Calculated properties

Crystal  System  Theory  Remark  Shortest bond from adsorbate Hf to surface Ni [Å]  Shortest bond from adsorbate Hf to surface Si [Å]  Shortest bond from adsorbate N to surface Si [Å]  Largest Hf-N bond length change upon adsorption [Å]  Largest C-N bond length change upon adsorption [Å]  Largest C-H bond length change upon adsorption [Å]
Hf(NMe2)4 adsorbed on bare NiSi(010), in the setting Pnma, whose b is the shortest axis  coverage 0.44 × 10¹⁴ cm⁻², molecular state  r²SCAN+rVV10  partly dissociated, with a bond stretched by over 18%; the thin slab distorts; the surface is metastable, as it has a lower form  2.99  2.96  1.84  0.381  0.048  -0.010